Calculated properties

[r2SCAN meta-GGA] monoclinic CuPdF4 (Pc): electron density-of-states effective mass = 8.8 m_e, conduction band effective density of states N_c at 300 K = 6.6e+20 per cm³, CB1–CB2 separation within the CBM spin channel = 0.41 eV, valence-band hole effective mass = 5.4 m_e, density-of-states mass m_d* for holes = 5.3 m_e, 300 K effective density of valence-band states N_V = 3e+20 per cm³
[r2SCAN meta-GGA] monoclinic La2PdPtCu (P21/m): Pt 5d orbital occupancy per atom = 9.0, band center ε_5d − E_F of occupied Pt states = -3.40 eV, Cu 3d orbital occupancy per atom = 9.7, band center ε_3d − E_F of occupied Cu states = -2.62 eV
[r2SCAN meta-GGA] Zr5Bi3 (P63/mcm): net magnetic moment μ = 0.17 Bohr magnetons per atom
[r2SCAN meta-GGA] orthorhombic Ba3Sr4Ag4 (Immm): net magnetic moment μ = 0.01 Bohr magnetons per atom
[r2SCAN meta-GGA] orthorhombic TiVB (Cmcm): magnitude of the V quadrupole coupling constant = 1.19 MHz, frequency of the uppermost V NQR line = 0.232 MHz, EFG V_zz (B) = 0.03 ×10²¹ V/m²
[r2SCAN+rVV10] KSrSnCl5 (C2/c): cell volume per atom = 32.6 Å³/atom
[r2SCAN+U+rVV10] monoclinic Ni(NH3)2C2O4 (C2/c): bulk modulus B_0 = 28 GPa
[r2SCAN+rVV10] orthorhombic ScSBr (Pmmn): average Sc Bader charge = 1.89 e, average S Bader charge = -1.25 e, average Br Bader charge = -0.65 e
[r2SCAN+rVV10] rhombohedral ordered Hf0.75Zr0.25S2 (R-3m): shear modulus G = 20.9 GPa, Young's modulus (Y) = 52.8 GPa, Poisson's coefficient ν = 0.26, mass density = 5.31 g/cc, bulk modulus = 27.8 GPa, Ranganathan–Ostoja-Starzewski anisotropy index = 13
[r2SCAN+rVV10] monoclinic Y5SnS5 (C2/m): average QTAIM atomic volume of Y = 15.4 Å3, average QTAIM atomic volume of Sn = 36.9 Å3, average QTAIM atomic volume of S = 31.5 Å3
[r2SCAN meta-GGA] orthorhombic La6Pt4Bi (Cmcm): Fermi-level DOS projected onto La 5d orbitals (per eV per La atom) = 0.68, Fermi-level DOS projected onto La 4f orbitals (per eV per La atom) = 0.078, Fermi-level DOS projected onto Pt 5d orbitals (per eV per Pt atom) = 0.058, Fermi-level DOS projected onto Bi 6s orbitals (per eV per Bi atom) = 0.024, Fermi-level DOS projected onto Bi 6p orbitals (per eV per Bi atom) = 0.18
[r2SCAN meta-GGA] monoclinic Pt2Cu5 (C2/c): L* value = 84, a* (CIELAB colour) = 1, b* = 5, chroma (C*_ab) = 5
[r2SCAN meta-GGA] tetragonal Fe4CoGa (P4/mmm): Ga 4p orbital occupancy per atom = 2.7, band center ε_4p − E_F of occupied Ga states = -4.22 eV
[r2SCAN shifted to the HSE06 gap] BaAl2TiO6 (C2/c): long-wavelength refractive index = 1.78, high-frequency dielectric constant = 3.16, optical constant n at 589 nm = 1.80, optical birefringence (λ → ∞) = 0.088, 589 nm birefringence = 0.092, ν_d = 42
[r2SCAN meta-GGA] rhombohedral LaCo2Zn (R-3m): interband ε_2 at 0.5 eV = 72, interband ε_2 at 0.75 eV = 34, interband ε_2 at 1 eV = 33, interband ε_2 at 1.25 eV = 32, interband ε_2 at 1.5 eV = 33, interband ε_2 at 2 eV = 18
[r2SCAN meta-GGA] tetragonal Hf2Fe5AlB2 (P4/mbm): μ_0M = 0.48 T, P(E_F) = -65 %
[r2SCAN+rVV10] SrSn2P2 (P-3m1): EFG V_zz (P) = -2.44 ×10²¹ V/m², P-site field-gradient asymmetry parameter = 0.00
[r2SCAN meta-GGA] LaYPtCu (Amm2): formation energy = -0.75 eV per atom
[r2SCAN meta-GGA] trigonal Ba3SrIr2O9 (P-3m1): Ba 5p orbital occupancy per atom = 5.9, band center ε_5p − E_F of occupied Ba states = -12.24 eV, Ir 5d orbital occupancy per atom = 6.3, band center ε_5d − E_F of occupied Ir states = -4.64 eV, O 2p orbital occupancy per atom = 5.0, band center ε_2p − E_F of occupied O states = -3.50 eV
[r2SCAN meta-GGA] orthorhombic Sr2AgIn5 (Cmcm): interband ε_2 at 3 eV = 14, interband ε_2 at 5 eV = 3.0
[r2SCAN meta-GGA] tetragonal Au5SnSi (P4/mmm): formation energy = 0.02 eV per atom
[r2SCAN meta-GGA] triclinic Eu4Pa3O12 (P1): total DOS at the Fermi energy calculated with SOC = 0.77 per eV per atom
[r2SCAN meta-GGA] monoclinic SbP3O9 (Cc): average QTAIM atomic volume of Sb = 18.1 Å3, average QTAIM atomic volume of P = 2.9 Å3, average QTAIM atomic volume of O = 16.7 Å3
[r2SCAN meta-GGA] tetragonal ordered LaMg0.5Zn1.5Cu2 (P-4m2): σ_abs/V for a small spherical nanoparticle in water at λ = 400–700 nm = 28 μm²/μm³, σ_abs/V for a small spherical nanoparticle in water at λ = 700–1350 nm = 3.4 μm²/μm³
[r2SCAN meta-GGA] orthorhombic Sr2Ag5Zn4 (Fmmm): worst-axis ρ_0λ = 20.4 ×10⁻¹⁶ Ω m²
[r2SCAN meta-GGA] monoclinic CuMg2WO6 (P21/c): bulk modulus B_0 = 129 GPa
[r2SCAN meta-GGA] tetragonal Y3Ag (P4/mmm): Y 4d orbital occupancy per atom = 2.1, band center ε_4d − E_F of occupied Y states = -1.10 eV, Ag 4d orbital occupancy per atom = 9.7, band center ε_4d − E_F of occupied Ag states = -5.19 eV
[r2SCAN meta-GGA] cubic RuRhGaSi (F-43m): Fermi-level DOS projected onto Ru 4d orbitals (per eV per Ru atom) = 0.53, Fermi-level DOS projected onto Rh 4d orbitals (per eV per Rh atom) = 0.33, Fermi-level DOS projected onto Ga 4s orbitals (per eV per Ga atom) = 0.059, Fermi-level DOS projected onto Ga 4p orbitals (per eV per Ga atom) = 0.056, Fermi-level DOS projected onto Si 3p orbitals (per eV per Si atom) = 0.062
[r2SCAN meta-GGA] tetragonal NbNi8RhAl2 (P4/mmm): EFG V_zz (Al) = 0.00 ×10²¹ V/m²
[r2SCAN+rVV10 shifted to the HSE06 gap] triclinic C17H11Cl2CuN3 (P-1): principal refractive index at 589 nm (26° from a) = 1.61, principal refractive index at 589 nm (11° from b) = 2.11, principal refractive index at 589 nm (axis inclined 38° to c) = 2.23
[r2SCAN+U shifted to the HSE06 gap] MgCo2V2O8 (C2/m): direct absorption onset at α = 1 μm⁻¹ = 3.74 eV, calculated offset of the absorption onset above the band gap = 0.07 eV, direct absorption onset at α = 10 μm⁻¹ = 3.86 eV, α_direct at λ = 589 nm = 0.00 per μm, ideal solar cell efficiency for a 0.5 μm thick absorber with direct absorption only = 0.4 %
[r2SCAN meta-GGA] triclinic CaCuP2O7 (P-1): hole effective mass m_h* at 13° from [010] = 21 m_e, hole effective mass at 10° from the normal to the bc plane = 47 m_e